Computed values

LaS₂ (Pnma) | HSE06 | theoretical energy band gap 1.3 eV
Rb₃(B₁₂H₁₂)Br (R3̄m) | r²SCAN | theoretical energy band gap 5.4 eV
Ba₃InAs₃ (Cmce) | HSE06 | theoretical energy band gap 1.1 eV
PdPtGe₂ (P2₁/m) | r²SCAN | theoretical energy band gap 0.0 eV
Gd(OH)₂Cl (Pnma) | HSE06 | theoretical energy band gap 6.1 eV
Ba₈Rh₃Pt (R3̄m) | r2SCAN+rVV10 | theoretical energy band gap 0.0 eV
C₁₈H₁₆O₄S₂ (P1̄) | HSE06 | theoretical energy band gap 1.6 eV
Ba₂AuP₃ (Fmmm) | r2SCAN+rVV10 | theoretical energy band gap 0.0 eV
HgAuSe (C2/m) | HSE06 | theoretical energy band gap 0.8 eV
LaY₂As₃ (Immm) | HSE06 | theoretical energy band gap 0.0 eV
Sr₂PdAuN (P4/mmm) | HSE06 | theoretical energy band gap 0.0 eV
TlCeF₅ (Immm) | HSE06 | theoretical energy band gap 3.2 eV